Computed values

Bi$_2$TeSe$_2$ (C2/m) | HSE06+D3(BJ) (remark: doubtful: it includes the strain energy of another functional's geometry) | mixing energy relative to Bi$_2$Te$_3$ and Bi$_2$Se$_3$ in the R$\bar{3}$m structure: -3.885 meV atom⁻¹